Simulation summary

DFT (PBEsol) predicts that a (11$\bar{2}$0) thin film of GaP (gallium(III) phosphide) (about 8 Å thick, with nitrogen in place of the outermost phosphorus) has a computed lowest direct band-gap energy E$_{dir}$ of 0.851 eV. DFT (r2SCAN) gives a (100) thin film of RhCo (~8 Å thick ({0001} of the parent hexagonal lattice), outermost Co replaced by Ru) a computed E$_{g}$ of 0.0 eV. DFT (PBE) predicts that Co2Ni2CuPd3 in Pmm2 has a magnetization M of 0.7 μB/atom. DFT (PBE) predicts that the (11-20) surface of Cd2SSe in R3m (8.6 Å film) has an ionization potential (IP) of 5.9 eV. DFT (PBEsol) gives C40 vanadium disilicide(0001) (film thickness 12.6 Å) an electronic DOS in a window of about ±0.2 eV centered on the Fermi energy of 0.637 states/eV per atom, an electron spin polarization in an energy window around E$_{F}$ of -4.71 % and a maximum atom-resolved spin moment of 0.826 μ_B. DFT (PBE) predicts that a Mn-for-Al substitution in B2 AlRh in Pm$\bar{3}$m (1 in every 16 substituted) has an electronic DOS in a window of about ±0.4 eV centered on the Fermi energy of 0.273 states/eV per atom, an electron spin polarization in an energy window around E$_{F}$ of 4.78 %, a total spin magnetic moment of the cell of 4.59 μ_B and a maximum atom-resolved spin moment of 3.738 μ_B. Experiment gives undoped InAs (zincblende, F-43m) a band gap of 0.35 eV (300 K). HSE03 gives neutral antisite As on the In sublattice in ZB indium(III) arsenide (supercell of 32 atoms) a computed largest eigenvalue gap in the neighborhood of the Fermi level of 0.492 eV and a computed E$_{LUMO}$ − E$_{HOMO}$ of 0.492 eV. HSE06@PBE gives a nanosheet of Ge$_{2}$SeTe in P2$_{1}$/m (1-layer slab) an EA of 3.5 eV. DFT (PBE) gives NiAgAl$_{2}$(010) in C2/m (film thickness 4.3 Å) an average distance from each atom to its closest neighbor of 2.549 Å, a z$_{max}$ − z$_{min}$ of the slab's atomic positions of 2.962 Å and a shortest nearest-neighbor distance of 2.407 Å. DFT (PBE) predicts that Fe$_{3}$PtNi$_{2}$(100) in Cmmm (film thickness 5.5 Å) has an average distance from each atom to its closest neighbor of 2.497 Å, a z$_{max}$ − z$_{min}$ of the slab's atomic positions of 3.746 Å and a shortest nearest-neighbor distance of 2.437 Å. MEAM (force field) gives Co$_{2}$Ni in P$\bar{3}$m1 a volume of 11 Å³ per atom. DFT (r2SCAN) gives a Sb-for-S substitution in a sheet of GeS (germanium monosulfide) (6.25% Sb-doped) a computed largest eigenvalue gap in the neighborhood of the Fermi level of 1.372 eV and a computed E$_{LUMO}$ − E$_{HOMO}$ of 0.000 eV. PBE+D3(BJ) predicts that BiSbTe$_{2}$S in Cm has an average distance from Te to its 3 nearest neighbors of 3.026 Å and an average distance from S to its 3 nearest neighbors of 2.882 Å. DFT (PBE) gives a Sb-for-Ge substitution (site 1 of 2) in Ge$_{2}$STe in Cm (1 in every 18 substituted) (remark: doubtful: it includes the strain energy of another functional's geometry) a substitutional energy of 0.6 eV. hybrid DFT (HSE06) predicts that the (010) surface plane of HfTiO$_{4}$ (hafnium titanate) in P2$_{1}$2$_{1}$2 (film thickness 5.1 Å) has a computed lowest direct band-gap energy E$_{dir}$ of 4.537 eV. mBJ predicts that a neutral Bi vacancy in half-Heusler LiMgBi in F-43m (24-atom cell) (remark: doubtful) has a total spin magnetic moment of the cell of 0.041 μ_B and a maximum atom-resolved spin moment of 0.001 μ_B.